[Ag(H2O)4]+ + Br- = [AgBr(H2O)3] + H2O (aqueous) | ωB97M-V/SMD//B3LYP-D4 with 12 explicit outer waters (remark: this method missed its lab check; the method's mean absolute error on like measurements is 2.5 log units) | log10 of the complex formation constant at 25 °C: 3.5 | standard Gibbs energy of reaction (ΔrG°) at 25 °C: -20.1 kJ mol⁻¹
the aqueous equilibrium [Mn(C3H4N2)(H2O)5]²⁺ + C3H4N2 ⇌ [Mn(C3H4N2)2(H2O)4]²⁺ + H2O, ligand, in any protonation state: pyrazole | PBE0-D3(BJ)/SMD//B3LYP-D4 with 12 explicit outer waters (remark: the same calculation in ωB97M-V/SMD missed its lab check; the method's mean absolute error on like measurements is 3.3 log units) | log10 of the complex formation constant at 25 °C: -0.9
[Ce(H2O)8]³⁺(aq) + C4H5NO4²⁻(aq) ⇌ [Ce(C4H5NO4)(H2O)6]⁺(aq) + 2 H2O, ligand, in any protonation state: L-aspartate | ωB97M-V/SMD//B3LYP-D4 with 12 explicit outer waters (remark: this method missed its lab check; the method's mean absolute error on like measurements is 2.5 log units) | log10 of the complex formation constant at 25 °C: 9.1 | standard Gibbs energy of reaction (ΔrG°) at 25 °C: -52.0 kJ mol⁻¹
reaction [Bi(NH3)2(H2O)6]³⁺ + NH3 ⇌ [Bi(NH3)3(H2O)5]³⁺ + H2O in aqueous solution | ωB97M-V/C-PCM//B3LYP-D4 with no outer waters (remark: the same calculation in ωB97M-V/SMD missed its lab check) | log10 of the complex formation constant at 25 °C: 4.8
complex-formation equilibrium Sc(C2O4)(H2O)5⁺ + C2O4²⁻ = Sc(C2O4)2(H2O)3⁻ + 2 H2O in aqueous medium, ligand, in any protonation state: oxalate | ωB97M-V/SMD//B3LYP-D4 with 12 explicit outer waters plus a DLPNO-CCSD(T) correction found without them (remark: the same calculation in ωB97M-V/SMD missed its lab check; the method's mean absolute error on like measurements is 2.3 log units) | log10 of the complex formation constant at 25 °C: 8.0
[Ce(H2O)8]³⁺ + NO3⁻ ⇌ [Ce(NO3)(H2O)7]²⁺ + H2O in water, ligand, in any protonation state: nitrate | ωB97M-V/SMD//B3LYP-D4 with no outer waters (remark: this method missed its lab check; the method's mean absolute error on like measurements is 9.3 log units) | log10 of the complex formation constant at 25 °C: 3.3 | standard Gibbs energy of reaction (ΔrG°) at 25 °C: -18.9 kJ mol⁻¹
aqueous equilibrium [Ce(H2O)8]³⁺ + H2NSO3⁻ ⇌ [Ce(H2NSO3)(H2O)8]²⁺, ligand, in any protonation state: sulfamate | ωB97M-V/C-PCM//B3LYP-D4 with no outer waters (remark: the same calculation in ωB97M-V/SMD missed its lab check) | log10 of the complex formation constant at 25 °C: 9.2
the aqueous equilibrium [Ir(H2O)6]³⁺ + C3H2O4²⁻ ⇌ [Ir(C3H2O4)(H2O)4]⁺ + 2 H2O, ligand, in any protonation state: malonate | PBE0-D3(BJ)/SMD//B3LYP-D4 with 12 explicit outer waters (remark: the same calculation in ωB97M-V/SMD missed its lab check; the method's mean absolute error on like measurements is 3.3 log units) | log10 of the complex formation constant at 25 °C: 15.3
the aqueous equilibrium [HfCl2(H2O)5]²⁺ + Cl⁻ ⇌ [HfCl3(H2O)4]⁺ + H2O | ωB97M-V/SMD//B3LYP-D4 with no outer waters (remark: this method missed its lab check; the method's mean absolute error on like measurements is 9.3 log units) | log10 of the complex formation constant at 25 °C: 9.7 | standard Gibbs energy of reaction (ΔrG°) at 25 °C: -55.1 kJ mol⁻¹
ligand exchange [Ba(H2O)9]²⁺ + C2H6O7P2²⁻ ⇄ [Ba(C2H6O7P2)(H2O)7]⁰ + 2 H2O in aqueous medium, ligand, in any protonation state: 1-hydroxyethane-1,1-diphosphonate | LC-ωPBE-D3(BJ)/SMD//B3LYP-D4 with no outer waters (remark: the same calculation in ωB97M-V/SMD missed its lab check; the method's mean absolute error on like measurements is 10.4 log units) | log10 of the complex formation constant at 25 °C: 9.3
[Hg(C3H4N2)(H2O)5]²⁺ + C3H4N2 = [Hg(C3H4N2)2(H2O)2]²⁺ + 3 H2O (aqueous), ligand, in any protonation state: pyrazole | r2SCAN-D4/SMD//B3LYP-D4 with 12 explicit outer waters (remark: the same calculation in ωB97M-V/SMD missed its lab check; the method's mean absolute error on like measurements is 2.9 log units) | log10 of the complex formation constant at 25 °C: 6.0
complex-formation equilibrium Y(C6H4O2)(H2O)7⁺ + C6H4O2²⁻ = Y(C6H4O2)2(H2O)4⁻ + 3 H2O in aqueous medium, ligand, in any protonation state: catecholate | PBE0-D3(BJ)/SMD//B3LYP-D4 with no outer waters (remark: the same calculation in ωB97M-V/SMD missed its lab check; the method's mean absolute error on like measurements is 10.0 log units) | log10 of the complex formation constant at 25 °C: 22.8
the aqueous equilibrium [Cu(CN)2(H2O)]⁻ + CN⁻ ⇌ [Cu(CN)3]²⁻ + H2O, ligand, in any protonation state: cyanide | r2SCAN-D4/SMD//B3LYP-D4 with no outer waters (remark: the same calculation in ωB97M-V/SMD missed its lab check; the method's mean absolute error on like measurements is 10.1 log units) | log10 of the complex formation constant at 25 °C: 9.4
Cd(H3SiO4)(H2O)5+ + H3SiO4- = Cd(H3SiO4)2(H2O)4 + H2O (aqueous), ligand, in any protonation state: silicate | ωB97M-V/C-PCM//B3LYP-D4 with no outer waters (remark: the same calculation in ωB97M-V/SMD missed its lab check) | log10 of the complex formation constant at 25 °C: 11.4
[Ni(C2H8N2)2(H2O)2]²⁺ + C2H8N2 = [Ni(C2H8N2)3]²⁺ + 2 H2O (aqueous), ligand, in any protonation state: ethylenediamine | PBE0-D3(BJ)/SMD//B3LYP-D4 with 12 explicit outer waters (remark: the same calculation in ωB97M-V/SMD missed its lab check; the method's mean absolute error on like measurements is 3.3 log units; a structure keeps a stray imaginary mode) | log10 of the complex formation constant at 25 °C: 4.4
reaction [Ir(H2O)6]³⁺ + C6H5N3 ⇌ [Ir(C6H5N3)(H2O)5]³⁺ + H2O in aqueous solution, ligand, in any protonation state: benzotriazole | r2SCAN-D4/SMD//B3LYP-D4 with 12 explicit outer waters (remark: the same calculation in ωB97M-V/SMD missed its lab check; the method's mean absolute error on like measurements is 2.9 log units) | log10 of the complex formation constant at 25 °C: 10.4